Within MACE-MPA-0 (machine-learned potential), La2OSe2 [Ibam] is found to have a V/N of 24 A^3/atom.

In2Al3GaAs4P2 [Cm] (at 3 GPa) was studied in GW (G0W0 from r2SCAN), where its calculated band-gap energy equals 1.4 eV.

Within DFT-r2SCAN, Cu₄NiCo [#10] is found to have a V/N of 11 A^3/atom.

NiNbSrAs₂ [#119] was studied in PET-OMat-S (machine-learned potential), where its shear modulus (VRH average) equals 23.34 GPa, its Hill-averaged Young's modulus equals 62.75 GPa, its C11 equals 93.86 GPa, its C12 equals 68.76 GPa, its C13 equals 49.36 GPa and its C33 equals 87.00 GPa.

PtTa₃N [#221] was studied in BEEF-vdW, where its DOS within ~0.2 eV of EF equals 0.736 states/eV per atom, its shear modulus (VRH average) equals 90.48 GPa, its Hill-averaged Young's modulus equals 242.5 GPa, its C11 equals 380.2 GPa, its C12 equals 189.2 GPa and its C44 equals 87.27 GPa.

Cu₂SiO₃ [#36] was studied in rVV10, where its calculated smallest direct gap equals 1.200 eV.

SnSiGe₃O₉ [#5] was studied in HISS, where its highest Γ-point phonon frequency of the simulation cell equals 1018 cm^-1.

Ga5PAs4 [I-4m2] (-0.8% biaxial strain in the (001) plane) was studied in TM (remark: doubtful: the cell may not be fully relaxed), where its V/N equals 22 A^3/atom.

CaIn4BiSb [Cm] was studied in DFT-r2SCAN (remark: doubtful: it relaxed to a cell whose proportions differ from the given one's by over 8%), where its longitudinal sound velocity vl (polycrystalline) equals 2.647 km s⁻¹, its polycrystalline transverse sound velocity equals 1.196 km s⁻¹ and its Debye temperature (elastic) equals 132.2 K.

Within DFT-r2SCAN, AlGaP₂ [#160] is found to have a V/N of 20 A^3/atom.

Within DFT-HSE06, Mn₂SrC₂ [#139] is found to have a polycrystalline transverse sound velocity of 3.358 km s⁻¹ and a Debye temperature (elastic) of 466.9 K.

Within Stillinger-Weber (force field), Zn₅Se₃STe [#8] is found to have a V/N of 23 A^3/atom.

Within PET-OMat-S (machine-learned potential), Cd3Hg2S3Se2 [R3m] is found to have a V/N of 28 A^3/atom.

Within optB86b-vdW, SnPd₂Mn [#225] is found to have a net spin moment of 1.0 μB per atom. In the lab, it shows a saturation moment per atom of 1.05 μB.

Cu₂Ca₂PAs [#187] (+1.6% uniaxial strain parallel to [11̄00]) was studied in r2SCAN+SOC, where its elastic strain energy equals 2.410 meV per atom and its σ (uniaxial, tension positive) equals 2.569 GPa.

Within PET-OMat-S (machine-learned potential), Al₆Pt₄NbTa [#139] is found to have a K0 of 135 GPa.

In₂K₃Cl₅ [#139] was studied in DFT-PBEsol (remark: without LO-TO splitting), where its top zone-centre optical mode equals 173 cm^-1.

Within DFT-r2SCAN, GaIn₂AsP₂ [#119] is found to have a density ρ of 4.894 g/cm³, an average distance from each atom to its closest neighbor of 2.493 Å, a lattice parameter a of 4.103 Å, a lattice parameter c of 17.58 Å and an avg. NN distance at the P site (4 neighbors) of 2.484 Å.

Sc₂PN [#123] was studied in DFT-HSE06, where its DOS within ~0.2 eV of EF equals 0.037 states/eV per atom.

Within PET-OMat-S (machine-learned potential), InGeTe₂ [#166] (+0.5% uniaxial strain parallel to [11̄00]) (remark: without LO-TO splitting) is found to have a top zone-centre optical mode of 153 cm^-1.

Mg5SSeTe3 [R3m] (-1.6% uniaxial strain along [0001]) was studied in PET-MAD-S 1.6+D3(BJ) (machine-learned potential), where its V/N equals 29 A^3/atom.

BiSr₄As [#63] was studied in DFT-PBEsol, where its K0 equals 30 GPa.

Ti3MoAl2C2 [P3m1] was studied in r2SCAN+D3(BJ)-ATM+SOC, where its V/N equals 13 A^3/atom.

GaIn₂La₃ [#164] was studied in mBEEF, where its DOS within ~0.2 eV of EF equals 0.568 states/eV per atom.